formula & symmetry & functional & remark & net spin moment [μB/atom] \\
\hline
zinc molybdenum nitride (ZnMoN2) & P-6m2 & r2SCAN & - & 0.0 \\
potassium manganese arsenide (KMn4As3) & P4/mmm & r²SCAN+rVV10 & - & 0.0 \\
sodium gallium hydride (NaGaH4) & I41/amd & r²SCANh & - & 0.0 \\
lanthanum indium oxide (LaIn3O6) & Ia-3 & r2SCAN & - & 0.0 \\
Zr5FeAu2 intermetallic & Fmmm & r2SCAN & - & 0.0 \\
tungsten oxide (W3O8) & Cmmm & r²SCAN+U+rVV10 & - & 0.1 \\
Mg3ScAlN4 & P2/m & r2SCAN & - & 0.0 \\
calcium neodymium copper oxide (Ca2Nd2Cu3O8) & I4/mmm & r²SCANh & 4f moments left out & 0.0 \\
Ti6MnSb & Pm-3 & PBEsol & - & 0.2 \\
Ti3Mn3GeSi2 & P-62m & r2SCAN & - & 0.8 \\
mercury tin arsenide (HgSnAs2) & I-42d & r2SCAN & - & 0.0 \\
Mn3FeTiN4 & Cmm2 & r2SCAN & the magnetic order is undecided & 0.0 \\